Calculated properties

GaCoDy3Se7 (P63, no. 173) by r²SCAN (remark: 4f levels left out; 4f moments left out) => pressure coefficient of the band gap dE_g/dP -41.3 meV/GPa, calculated V(dE_g/dV) 2.35 eV, calculated direct band gap deformation potential ∂E_g,dir/∂ln V 2.34 eV, logarithmic derivative of the magnetic moment with respect to volume 0.18, bulk modulus B 56.9 GPa
InY4N2S (P-6m2, no. 187) by r²SCAN => electronic DOS at the Fermi energy 0.41 per eV per atom